Simulation summary

[optPBE-vdW] monoclinic In3PSb2 (Cm, No. 8), (010) face, thickness t = 20.1 Å (remark: doubtful: it includes the strain energy of another functional's geometry): surface energy γ = 0.50 J m⁻²
[PBEsol] MgS2 (Pa-3), (001) surface, 12.1 Å film: surface energy γ = 0.47 J m⁻²
[HISS] HfTi3Cu2 (P4mm), (110) surface, 4.2 Å film (remark: doubtful: it includes the strain energy of another functional's geometry): surface energy γ = 2.14 J m⁻²
[r2SCAN] tetragonal CoPt5 (P4/mmm, No. 123), (110) face, thickness t = 7.7 Å (remark: doubtful: it includes the strain energy of another functional's geometry): surface energy γ = 2.05 J m⁻²
[MACE-MPA-0 (machine-learned potential)] trigonal CoAuIn (P3m1, No. 156), (11-20) face, thickness t = 8.9 Å: surface energy γ = 0.53 J m⁻²
[PBEsol] tetragonal BaAl2Ge2 (I4/mmm, No. 139), (100) face, thickness t = 4.3 Å: surface energy γ = 0.93 J m⁻²
[rMS-RPBEl] orthorhombic TaVWSi6 (Fmm2, No. 42), (110) face, thickness t = 7.9 Å (remark: doubtful: it includes the strain energy of another functional's geometry): surface energy γ = 2.46 J m⁻²
[Stillinger-Weber (force field)] Cd4HgSe2Te3 (R3m), (010) surface, 9.0 Å film: surface energy γ = 0.59 J m⁻²
[HSE06] tetragonal CaFeSn3 (I4mm, No. 107), (100) face, thickness t = 4.7 Å (remark: doubtful: it includes the strain energy of another functional's geometry): surface energy γ = 0.42 J m⁻²
[r2SCAN] cubic RuPtZnAl (F-43m, No. 216), (110) face, thickness t = 12.7 Å: surface energy γ = 2.10 J m⁻²
[r2SCAN] monoclinic Ni2PtF8 (C2/m, No. 12), (110) face, thickness t = 10.8 Å (remark: not the ground state): surface energy γ = 1.09 J m⁻²
[PBEsol] MgPb2SSe2 (Imm2), (100) surface, 6.1 Å film: surface energy γ = 0.73 J m⁻²
[r2SCAN] trigonal RuTlTeO6 (P312, No. 149), (11-20) face, thickness t = 5.3 Å (remark: doubtful: it includes the strain energy of another functional's geometry): surface energy γ = 0.57 J m⁻²
[PET-MAD-S 1.6 (machine-learned potential)] half-Heusler HfRhAs (F-43m), (110) surface, 6.4 Å film: surface energy γ = 1.90 J m⁻²
[PET-OMAD-S (machine-learned potential)] tetragonal Y5Bi4S (I4/m, No. 87), (001) face, thickness t = 6.1 Å: surface energy γ = 0.48 J m⁻²
[r2SCAN+SOC] monoclinic Ca3PdCu (P21/m, No. 11), (010) face, thickness t = 6.3 Å (remark: doubtful: it includes the strain energy of another functional's geometry): surface energy γ = 0.73 J m⁻²
[PBEsol] tetragonal Fe2ZrSi2 (I4/mmm, No. 139), (100) face, thickness t = 7.6 Å: surface energy γ = 2.88 J m⁻²
[HSE06] tetragonal CaScTiPt2 (I-4m2, No. 119), (100) face, thickness t = 13.1 Å (remark: doubtful: it includes the strain energy of another functional's geometry): surface energy γ = 1.34 J m⁻²
[r2SCAN+SOC] tetragonal Pd4In3Al (P4/mmm, No. 123), (110) face, thickness t = 11.1 Å (remark: doubtful: it includes the strain energy of another functional's geometry): surface energy γ = 0.96 J m⁻²
[PBEsol] tetragonal BaCuBi (I41md, No. 109), (110) face, thickness t = 6.6 Å: surface energy γ = 0.54 J m⁻²
[optB88-vdW] tetragonal VIr2 (I41/amd, No. 141), (001) face, thickness t = 17.3 Å (remark: doubtful: it includes the strain energy of another functional's geometry): surface energy γ = 3.70 J m⁻²
[HSEsol] monoclinic CsZnI3 (C2/m, No. 12), (110) face, thickness t = 8.2 Å (remark: doubtful: it includes the strain energy of another functional's geometry): surface energy γ = 0.07 J m⁻²
[HSE06] tetragonal La3Ni2N3P2 (I4/mmm, No. 139), (100) face, thickness t = 5.7 Å (remark: doubtful: it includes the strain energy of another functional's geometry): surface energy γ = 1.51 J m⁻²
[HSE06] TaV2Ru (F-43m), (110) surface, 4.3 Å film (remark: doubtful: it includes the strain energy of another functional's geometry): surface energy γ = 2.80 J m⁻²
[LDA] wurtzite-derived Mg2SbN3 (Cmc21), (100) surface, 15.4 Å film (remark: doubtful: it includes the strain energy of another functional's geometry): surface energy γ = 1.59 J m⁻²
[r2SCAN] Ba6PN2 (C2/m), (010) surface, 6.2 Å film: surface energy γ = 0.36 J m⁻²
[HSE06] Zr4SiC2P (P-6m2), (11-20) surface, 8.4 Å film (remark: doubtful: it includes the strain energy of another functional's geometry): surface energy γ = 2.05 J m⁻²
[r2SCAN+D3(BJ)-ATM] rhombohedral CaLa2ZrO6 (R-3, No. 148), (10-10) face, thickness t = 5.2 Å (remark: doubtful: it includes the strain energy of another functional's geometry): surface energy γ = 1.29 J m⁻²
[PBEsol] YCuIn (P-62m), (10-10) surface, 19.3 Å film: surface energy γ = 1.51 J m⁻²
[PBEsol] Cr2As (P4/nmm), (001) surface, 18.7 Å film (remark: doubtful): surface energy γ = 1.14 J m⁻²
[r2SCAN] monoclinic SrCuTaS4 (P21/m, No. 11), (010) face, thickness t = 8.3 Å: surface energy γ = 0.16 J m⁻²
[r2SCAN] monoclinic In3Al2P5 (Cm, No. 8), (010) face, thickness t = 4.0 Å: surface energy γ = 0.67 J m⁻²